DFT (PBEsol) gives PrSbTe (P4/nmm, #129) an energy to lift an f electron into the empty bands, in the Hubbard-I limit of 4.5 eV.
DFT (PBEsol) predicts that PrMgGa3 (Cmcm, #63) has an energy to lift an f electron into the empty bands, in the Hubbard-I limit of 3.4 eV.
DFT (PBEsol) predicts that SmMgAl4 (F-43m) has an energy to lift an f electron into the empty bands, in the Hubbard-I limit of 4.9 eV.
DFT (PBEsol) gives Nd3Rh2Ge2 (Pbcm, #57) an energy to lift an f electron into the empty bands, in the Hubbard-I limit of 4.6 eV.
DFT (PBEsol) gives TbS2 (P4/nmm) an energy to lift an f electron into the empty bands, in the Hubbard-I limit of 3.6 eV.